We ran MACE-MPA-0 (machine-learned potential) on Al2GaN6Sc3 [C2/m, monoclinic] and found that its atomic volume is 10.4 Å³/atom.
We ran GGA-PBE on the (11-20) surface plane of BaBiLi [P-6m2, hexagonal] (9.7 Å thick film) and found that its valence band maximum below the vacuum level is 2.76 eV.